Simulation summary

ordered Na<sub>2</sub>Cd<sub>0.5</sub>Zn<sub>0.5</sub>Si<sub>2</sub>O<sub>6</sub> (space group C2, no. 5) by DFT-HSE06 → theoretical band gap 5.2 eV
C16H12Cl2N2S3 (space group C2/c) by DFT-HSE06 → theoretical band gap 3.8 eV
C<sub>12</sub>H<sub>14</sub>CuO<sub>7</sub>P<sub>2</sub> (space group C2/c, no. 15) by DFT-HSE06 → theoretical band gap 3.8 eV
Cs<sub>3</sub>Cr<sub>2</sub>I<sub>9</sub> (space group R-3c, no. 167) by DFT-HSE06 → theoretical band gap 1.9 eV
ScMgNiGa (space group F-43m) by DFT-r2SCAN → theoretical band gap 0.0 eV
SrCu<sub>6</sub>Si<sub>2</sub> (space group P4/mmm, no. 123) by DFT-r2SCAN → theoretical band gap 0.0 eV
Sr<sub>2</sub>Pd<sub>6</sub>Sn (space group C2/m, no. 12) by DFT-HSE06 → theoretical band gap 0.0 eV
V<sub>12</sub>Cr (space group R-3m, no. 166) by DFT-r2SCAN → theoretical band gap 0.0 eV